First-principles data

* TiCoPtGa (I-4m2, no. 119), at 4 gigapascals: DFT (r2SCAN) theoretical VBM–CBM gap 0.00 eV
* Ba2SbNbO6 (C2/m, no. 12): DFT (PBEsol) shear modulus (VRH average) 37.82 GPa, Hill-averaged Young's modulus 103.8 GPa, ν_VRH 0.372, vL (polycrystal) 5.357 km s⁻¹, transverse elastic wave velocity in the polycrystal 2.421 km s⁻¹
* ordered MgHf0.5Ti0.5N2 (P2/m, no. 10): WC (remark: doubtful) average electron effective mass 0.39 m0
* AsPO2F6 (P-1, no. 2): SG4 theoretical minimum vertical band gap 5.037 eV